{"formula": "Sc4BiTe3", "sg": "P-6m2", "case": "spin-orbit: if heavy", "xc": "the bands' velocities (r2SCAN, with PBEsol's spin-orbit correction)", "unscreened plasma frequency ωp from the r²SCAN functional [eV]": 2.77}
{"formula": "OsTm3", "sg": "Pnma", "xc": "DFT (r2SCAN)", "unscreened plasma frequency ωp from the r²SCAN functional [eV]": 2.07, "r2SCAN resistivity of a square wire of width 8 nm at 300 K [μΩ cm]": 139.9, "electron-phonon resistivity at 77 K in the Ziman approximation [μΩ cm]": 23.11, "electron transport lifetime τtr at 300 K (Drude model, r2SCAN) [fs]": 10.7, "temperature coefficient of the phonon-limited resistivity at 300 K in r2SCAN [% per K]": 0.342, "resistivity anisotropy ρ_max/ρ_min (r2SCAN)": 1.14}
{"formula": "TlAg5Mg6", "sg": "Cmmm", "xc": "the bands' velocities (r2SCAN, with PBEsol's spin-orbit correction)", "unscreened plasma frequency ωp from the r²SCAN functional [eV]": 6.50}
{"formula": "SnAuK", "sg": "C2/m", "xc": "the bands' velocities (r2SCAN, with PBEsol's spin-orbit correction)", "unscreened plasma frequency ωp from the r²SCAN functional [eV]": 3.34}
{"formula": "ThY3N4", "sg": "Cmmm", "xc": "the bands' velocities (r2SCAN, with PBEsol's spin-orbit correction)", "unscreened plasma frequency ωp from the r²SCAN functional [eV]": 4.45}
{"formula": "KNa2", "sg": "P63/mmc", "xc": "DFT (r2SCAN)", "unscreened plasma frequency ωp from the r²SCAN functional [eV]": 4.03, "r2SCAN resistivity of a square wire of width 8 nm at 300 K [μΩ cm]": 29.0, "electron-phonon resistivity at 77 K in the Ziman approximation [μΩ cm]": 2.13, "electron transport lifetime τtr at 300 K (Drude model, r2SCAN) [fs]": 29.7, "temperature coefficient of the phonon-limited resistivity at 300 K in r2SCAN [% per K]": 0.343, "resistivity anisotropy ρ_max/ρ_min (r2SCAN)": 1.07}
{"formula": "BePd6Sb2", "sg": "P-62m", "xc": "the bands' velocities (r2SCAN, with PBEsol's spin-orbit correction)", "unscreened plasma frequency ωp from the r²SCAN functional [eV]": 4.14}
{"formula": "In8Pd6Sc", "sg": "R-3", "xc": "DFT (r2SCAN)", "unscreened plasma frequency ωp from the r²SCAN functional [eV]": 4.10, "electrical resistivity due to phonon scattering at 77 K, calculated with Ziman's formula and the r2SCAN functional [μΩ cm]": 3.19, "electron transport lifetime τtr at 300 K (Drude model, r2SCAN) [fs]": 17.7, "temperature coefficient of the phonon-limited resistivity at 300 K in r2SCAN [% per K]": 0.348, "resistivity anisotropy ρ_max/ρ_min (r2SCAN)": 1.00, "electrical resistivity due to phonon scattering at 300 K in the direction of highest conductivity, calculated with r²SCAN [μΩ cm]": 16.44}
{"formula": "Ta6Si5", "sg": "Ibam", "xc": "DFT (r2SCAN)", "unscreened plasma frequency ωp from the r²SCAN functional [eV]": 2.70, "r2SCAN resistivity of a square wire of width 8 nm at 300 K [μΩ cm]": 83.1, "electrical resistivity due to phonon scattering at 77 K, calculated with Ziman's formula and the r2SCAN functional [μΩ cm]": 16.59, "electron transport lifetime τtr at 300 K (Drude model, r2SCAN) [fs]": 6.9, "temperature coefficient of the phonon-limited resistivity at 300 K in r2SCAN [% per K]": 0.363, "resistivity anisotropy ρ_max/ρ_min": 2.25}
{"formula": "AuNiGe2", "sg": "P-3m1", "xc": "the bands' velocities (r2SCAN, with PBEsol's spin-orbit correction)", "unscreened plasma frequency ωp from the r²SCAN functional [eV]": 6.13}